Simulation summary

InGaZnO₄ quenched into the amorphous state at 270 K ps⁻¹, O atom (bonded to 2 In, 1 Ga and 1 Zn; 3.53 Å from the defect) at an O vacancy holding one H (charge -1; as H on metal; the missing O was bonded to 1 In and 3 Zn; nearest metals In at 1.6 Å, In at 1.8 Å, Zn at 2.0 Å, Zn at 3.6 Å and In at 3.9 Å) by HSE06 on r²SCAN geometries (remark: such values missed their lab check; a learned potential made the glass; metals trap two of the electrons, and in HSE06 such forms are almost never as stable as charge +1; includes a lasting rearrangement of the glass) => NQCC C_Q for ¹⁷O -3.77 MHz